First-principles data

Zr2CoRh (space group Pmc21) | DFT-r2SCAN | NN Zr–Co separation 2.51 Å | NN Zr–Rh separation 2.65 Å